{"compound": "O-vacancy defect near the interface of an amorphous HfO2 film on amorphous SiO2", "system": "within a-HfO2, 2.7 Å beyond interface 1, first shell of 3 Hf", "method": "HISS", "remark": "one site in one model; includes a wider rearrangement of the stack; not converged with the cell's size; a lower structure may be missing; the same calculation in HSE06 missed its lab check", "transition level above valence band of amorphous HfO2 (+2/+1) [eV]": 4.66}
{"compound": "H interstitial near the amorphous HfO2/amorphous Al2O3 interface", "system": "2.3 Å deep in the amorphous HfO2 measured from interface #2, number of bonds: 1 to O for charge +1 e, 2 to Hf for charge -1 e", "method": "HISS", "remark": "one site in one model; a metastable level in HSE06; the H stays a proton, with its electrons on the stack's own atoms; the same calculation in HSE06 missed its lab check", "transition level above valence band of amorphous HfO2 (+1/0) [eV]": 5.69}